DFT results

MgCd3OTe3 (space group Pm)
functional: r2SCAN
frequency of the lowest Γ-point optical mode (negative values denote imaginary frequencies): -84.40 cm^-1

LaSc₂InN₄ (space group I4/mmm)
functional: PET-OMAD-S (machine-learned potential)
remark: without LO-TO splitting
highest-frequency Γ mode without LO–TO splitting: 532 cm^-1

V₂Ir₃In (space group P4/mmm)
functional: PBEsol
mean density of states in a window of roughly ±0.4 eV centred on E_F: 0.872 states/eV per atom
largest normal-mode wavenumber at the simulation cell's Brillouin-zone center: 309.2 cm^-1

Zr₂O (space group P-3m1)
functional: HSE12s
V/N: 15.8 A^3/atom

Ta₂NbSn₂ (space group P4/mbm)
functional: PBEsol
frequency of the lowest Γ-point optical mode (negative values denote imaginary frequencies): 34.06 cm^-1

KLuSe₂ (space group P-3m1), biaxially strained by -2% in the (10-10) plane
functional: r2SCAN
frequency of the lowest Γ-point optical mode (negative values denote imaginary frequencies): 87.17 cm^-1
mean high-frequency relative permittivity: 5.045
long-wavelength index of refraction (isotropic average): 2.246

SrAl (space group Cmcm)
functional: SG4
V/N: 32.7 A^3/atom

CaCdSe₂ (space group R-3m)
functional: PBEsol+D3(BJ)
effective mass of electrons: 0.14 m_0